When the (11-20) surface of YAgSe2 (P-3m1) (16.1 Å film) is calculated with DFT (LDA), the ionization potential is 5.5 eV.